Calculated properties

With r²SCAN, we obtain for TaBi₂YO₇ (Imma) an elastic constant (C44) of 95.6 GPa, an elastic constant (C55) of 54.3 GPa and an elastic constant (C66) of 76.0 GPa.

Calculations on Cr₂PaB₆ (Immm) with r²SCAN yield an electrons per atom (filled shells, Pa 6d) of 2.6, a band centre from the Fermi level (filled shells, Pa 6d) of -4.76 eV, an electrons per atom (filled shells, Pa 5f) of 1.8, a band centre from the Fermi level (filled shells, Pa 5f) of -1.61 eV, an electrons per atom (filled shells, Cr 3d) of 5.1 and a band centre from the Fermi level (filled shells, Cr 3d) of -2.97 eV.

Calculations on GaZnZr (P-6m2) with r²SCAN yield a colour CIELAB (L*) of 75, a colour CIELAB (a*) of 1, a colour CIELAB (b*) of 5 and a colour CIELAB (C*) of 5.

With r²SCAN, we obtain for Zn₅SeS₄ (P3m1) an electron mass (in the ab plane) of 0.20 m_e and an electron mass (along c) of 0.18 m_e.

With r²SCAN+rVV10, we obtain for BaGeSb (P-6m2) a states at the Fermi level per eV per atom of its element (Ba 5d) of 0.26, a states at the Fermi level per eV per atom of its element (Ge 4s) of 0.082, a states at the Fermi level per eV per atom of its element (Ge 4p) of 0.49, a states at the Fermi level per eV per atom of its element (Sb 5s) of 0.046 and a states at the Fermi level per eV per atom of its element (Sb 5p) of 0.34.

With HSE06, we obtain for PtCo₂Si₂ (P4/mbm) a calculated band gap of 0.00 eV.

With r²SCAN, we obtain for CuCo₃Ti₄ (Pmmm) a bulk modulus of 152 GPa.

Calculations on BiK₅Cl₈ (I-4) with r²SCAN+rVV10 yield a formation energy of -2.00 eV/atom.

Calculations on Pt₃Rh₂V₄ (C2/m) with r²SCAN yield a resistivity times mean free path along worst axis of 31.3 ×10⁻¹⁶ Ω m².

Calculations on MgCr2O6 (Amm2) with r²SCAN+U yield an electron mass (along a) of 1.2 m_e, an electron mass (along b) of 3.9 m_e and an electron mass (along c) of 17 m_e.

Calculations on ZrFeSbO₆ (P312) with r²SCAN+U yield a volume of 11.6 Å³/atom.

Calculations on Mn₂SrS₄ (Fdd2) with r²SCAN yield an elastic constant (C11) of 77.5 GPa, an elastic constant (C12) of 46.6 GPa, an elastic constant (C13) of 35.5 GPa, an elastic constant (C22) of 74.6 GPa, an elastic constant (C23) of 28.4 GPa and an elastic constant (C33) of 78.3 GPa.

With r²SCAN shifted to the HSE06 gap + SOC, we obtain for Li₂OHAt (Pnma) an onset of direct absorption at 1 per μm of 3.61 eV, a calculated onset above band gap of 0.05 eV, an onset of direct absorption at 10 per μm of 4.57 eV, a direct absorption at 589 nm of 0.00 per μm and an efficiency of an ideal solar cell 0.5 μm thick by direct absorption of 0.9 %.

Calculations on osmium-189 Mössbauer spectra of Os₂Zr₄C (Fd-3m) with r²SCAN yield an isomer shift against a source of ¹⁸⁹Ir (Os) of -1.36 mm/s.

Calculations on Al₂CaSi₂O₈ (P-3c1) with r²SCAN yield a mean Bader basin volume (Ca) of 12.4 Å³, a mean Bader basin volume (Al) of 3.5 Å³, a mean Bader basin volume (Si) of 2.8 Å³ and a mean Bader basin volume (O) of 17.1 Å³.

Calculations on Ru₂Cs₃As₃ (P2₁/m) with r²SCAN+rVV10 yield a field gradient Vzz (Ru) of -8.98 ×10²¹ V/m², a field gradient's asymmetry (Ru) of 0.50, a quadrupole coupling size (Ru) of 99.9 MHz and a highest NQR line (Ru) of 28.7 MHz.